1. Nb2Co3Cu in Ama2, (110)-oriented surface, film thickness 8.5 Å: r2SCAN calculated energy gap 0.00 eV
2. MnGeTe3 in R-3: r2SCAN (remark: doubtful: it includes the strain energy of another functional's geometry) ΔEf -0.27 eV/atom